* Al3InP2Sb2 (R3m): PET-MAD-S 1.6 (machine-learned potential) bulk modulus 60 GPa
* Ni5P2Sr (Immm): PET-OMat-S (machine-learned potential) volume 13.9 Å³ per atom
* B2Ir3 (Fdd2), neutral Ir-on-B antisite, supercell size: 30 atoms: r2SCAN meta-GGA mean outward shift of the defect site's first shell of neighbours 0.227 Å, largest shift of a host atom 0.484 Å
* Rb2PdBr4Cl2 (I4/mmm), (101) surface, 11.8 Å film: HSE06 hybrid DFT theoretical smallest direct gap 1.966 eV
* CaMg2S3 (P-3m1): N12 electron effective mass 0.49 electron masses
* Ga7Ni5Sc (C2), neutral Ga monovacancy (next to 7 Ga, 6 Ni and 1 Sc), supercell size: 26 atoms: HSE06 hybrid DFT (remark: doubtful: the average over energy may be far from the value at the Fermi level itself, and can even change the other way) density of states within about 0.4 eV of the Fermi level 0.319 states/eV per atom
* Cd4Hg4S5Te3 (Pm), Sb substituting for Cd (site 1 of 4), 1 in 8: r²SCAN+D3(BJ)+SOC theoretical gap between filled and empty levels 0.000 eV
* KPtRbTe2 (Imm2), (100)-oriented surface, 10.0 Å thin film: optB86b-vdW (remark: doubtful: it includes the strain energy of another functional's geometry) surface energy 0.78 J/m²
* CsRbOsO4 (I-4): CAM-B3LYP theoretical widest gap near the Fermi level 5.861 eV, theoretical gap between filled and empty levels 5.861 eV
* Ag2Ca3P4Zn2 (P-3m1), La-on-Ca substitution (next to 3 Ag, 6 P and 3 Zn), 1 in every 9 substituted: r2SCAN meta-GGA density of states within about 0.4 eV of the Fermi level 0.184 states/eV per atom
* MgO6Si2Zn (C2/c): SevenNet-l3i5 (machine-learned potential) formation energy -2.52 eV per atom
* Ti6PtAu (Pm-3), Cu substituting for Au, 1 in 4: r2SCAN meta-GGA density of states within about 0.4 eV of the Fermi level 1.118 states/eV per atom
* BiMg5, (10-10)-oriented slab, thickness ≈ 8 Å, indexed as {11-20} in the underlying hexagonal cell, Cd substituted for the outermost Mg: DFT (PBEsol) density of states within about 0.2 eV of the Fermi level 0.400 states/eV per atom
* Ba5Bi2O2 (C2/m): MACE-MPA-0+D3(BJ) (machine-learned potential) lowest optical phonon at the zone centre (negative if imaginary) 38.74 cm⁻¹
* CuNb5Pt4 (P4/mmm), neutral Nb-on-Pt antisite (site 1 of 2), 40-atom simulation cell, with respect to the elemental phases: rMS-RPBEl (remark: doubtful: it includes the strain energy of another functional's geometry) formation energy 2.40 eV
* Zr6Sn2O (P4/mnc), Hf substituting for Zr (13-fold site), 1 in 24: r2SCAN meta-GGA lattice constant a 6.135 Å, lattice constant c 9.583 Å, change in volume per atom -0.163 %
* Hg3Te5Zn2 (Imm2): MS-B86bl (remark: doubtful: it includes the strain energy of another functional's geometry) formation energy -0.30 eV per atom
* CdHgTe8Zn6 (Cm), neutral native Cd interstitial, 32-atom simulation cell, with respect to the elemental phases: optB88-vdW (remark: doubtful: it includes the strain energy of another functional's geometry) formation energy 0.83 eV
* Fe5ScTa4 (P4/mmm), (110)-oriented surface, 4.3 Å thin film: HSE06 hybrid DFT magnetic moment 0.57 μB per atom
* Al4GeSnTe2 (I-4): HSE06 hybrid DFT formation energy -0.23 eV per atom
* ScIn2N3 (Immm), neutral In vacancy, 30-atom cell, from the pure elements: PET-OMat-S+D3(BJ) (machine-learned potential) formation energy 4.27 eV
* CdCl6KSb (P312), (11-20)-oriented surface, 3.4 Å thin film: r2SCAN meta-GGA mean distance to the nearest neighbour 2.553 Å, distance between the film's outermost nuclei 3.116 Å, shortest distance between two atoms 2.407 Å
* CGe7 (P-43m): DFT (PBEsol) density of states within about 0.4 eV of the Fermi level 0.129 states/eV per atom, shear modulus (Hill average) 49.88 GPa, Young's modulus (Hill average) 124.8 GPa, highest zone-centre vibration of the computed cell 504.3 cm⁻¹, energy of mixing from C and Ge in the Fd-3m structure 301.1 meV/atom, Poisson's ratio (Hill average) 0.251
* iridium trioxide (IrO3) (R-3c), neutral Ir monovacancy, supercell size: 32 atoms: DFT (PBEsol) density of states within about 0.4 eV of the Fermi level 0.478 states/eV per atom
* corundum-type indium oxide, Fe-on-In substitution, 1 in every 16 substituted: r²SCAN+rVV10 net spin moment of the cell 5 μB, largest spin moment on one atom 4.038 μB
* BiInMn2O6 (R3): HSE06 hybrid DFT theoretical widest gap near the Fermi level 0.735 eV, theoretical gap between filled and empty levels 0.735 eV, largest spin moment on one atom 4.374 μB
* Hf2PtS3Se3 (Cm), two-dimensional (2D) nanosheet, 2-layer slab: HISS electron effective mass 0.40 electron masses
* AuSnTm (F-43m): PBEsol+SOC density of states within about 0.2 eV of the Fermi level 3.209 states/eV per atom, largest spin moment on one atom 1.275 μB, largest orbital moment on one atom, in size 2.454 μB
* Ag3Pt13 (P-6m2), Ir-on-Pt substitution (next to 2 Ag and 10 Pt), 1 in every 26 substituted: PET-OMat-S (machine-learned potential) substitution energy 0.50 eV
* B4HfTi (I-4m2), (100)-oriented surface, 4.8 Å thin film: SCAN+rVV10 theoretical band gap 0.00 eV
* Ca3Pt2Au (Cmmm), (100) surface, 7.4 Å film: AM05 (remark: doubtful: it includes the strain energy of another functional's geometry) surface energy 0.89 J/m²
* AgSTeY (C2/m): DFT (PBEsol) volume 24.7 Å³ per atom